{"formula": "InCl₃ adsorbate on a bare germanium (100) substrate, p(2×2) buckled-dimer surface", "case": "intact molecule, surface coverage 0.78 nm^-2", "xc": "r2SCAN+rVV10", "remark": "partly dissociated, with a bond stretched by over 18%; at best metastable, as a reacted form is lower in r2SCAN+rVV10", "shortest adsorbate–surface In–Ge distance [Å]": 2.59, "shortest adsorbate–surface Cl–Ge distance [Å]": 2.34, "largest change in In-Cl bond length on adsorption [Å]": 0.439}
{"formula": "InMe3 adsorbed on bare Si0.5Ge0.5(100), with buckled dimers (p(2×2))", "case": "coverage 0.82 per nm², reacted: split into InCH3 (on Ge and Si), CH3 (on Ge) and CH3 (on Si), 2 In-C bonds opened", "xc": "r2SCAN+rVV10", "remark": "one random arrangement of the alloy", "shortest adsorbate–surface In–Ge distance [Å]": 2.70, "shortest adsorbate–surface In–Si distance [Å]": 2.63, "shortest adsorbate–surface C–Ge distance [Å]": 1.97, "shortest adsorbate–surface C–Si distance [Å]": 1.89}